InGa3As2Sb2 (space group No. 25) was studied in r2SCAN (remark: doubtful: the gap is so narrow that the bands may be crossed or inverted), where its calculated Eg^dir equals 0.059 eV.

Within GAM, NiRh3Co4 (space group No. 99) (-0.75% uniaxial strain along [110]) is found to have a net magnetic moment μ of 1.3 μB/atom.

rhombohedral perovskite potassium niobate (+1.5% shear strain between [11-20] and [1-100]) was studied in DSH, where its calculated Eg^dir equals 5.943 eV.

In4B2N5As (space group No. 156) was studied in r2SCAN, where its calculated energy gap equals 0.0 eV.

Within HLE17, In3BP2As2 (space group No. 35) is found to have a conduction-band effective mass of 0.05 m_0.

Within PBEsol, BaAuP (space group No. 119) (on the lattice of SrAuP) is found to have a C33 of 179.3 GPa, a C44 of 36.32 GPa, a Hill-averaged Poisson ratio of 0.322, an isotropic aggregate VP of 4.183 km/s, an isotropic aggregate VS of 2.146 km/s and a Debye temperature from elastic constants of 253.1 K.

Within PBEsol, Sr3HfTiO7 (space group No. 107) is found to have a calculated energy gap of 1.8 eV.

Within r2SCAN, CoNiGe2Si2 (space group No. 160) (at 7.5 GPa) is found to have a relative change in volume ΔV/V0 of -4.355 %.